First-principles data

PBEsol+DMFT gives the point defect Al_As in Fe3As (#223) (sublattice concentration 1/8) a largest long-lived d-shell local moment in the paramagnetic state of 1.591 μ_B and a largest instantaneous d-shell magnetic moment of 2.239 μ_B.
TASK gives UO2F2 (#166) a computed band gap Eg of 2.90 eV.
hybrid DFT (HSE06) gives A15 AlNb3 (#223) a DOS near EF (about ±0.4 eV) of 1.027 states/eV per atom.
hybrid DFT (HSE06) gives the (100) surface of NbPd (C2/m) (18.1 Å film) a DOS near EF (about ±0.2 eV) of 0.599 states/eV per atom.
BEEF-vdW gives the (101) surface of Fe2Pt2Ni3 (I4/mmm) (7.8 Å film) (remark: doubtful: it includes the strain energy of another functional's geometry) a surface energy per unit area of 2.07 J/m².
r2SCAN+rVV10+SOC gives a (0 1 0)-oriented surface of PdHfSi2 (#26) (slab thickness = 20.9 Å) an electron work function of 3.52 eV.
r2SCAN+rVV10 predicts that Na substituting for Ni in Ni2SiO4 (Fd-3m) (1 in 16) has a computed largest energy gap near the Fermi level of 2.178 eV and a computed energy gap between occupied and unoccupied states of 0.000 eV.
r2SCAN+rVV10 predicts that a (1 0 1)-oriented surface of PdCo4Hf5 (#123) (slab thickness = 9.2 Å) has an electron work function of 4.04 eV.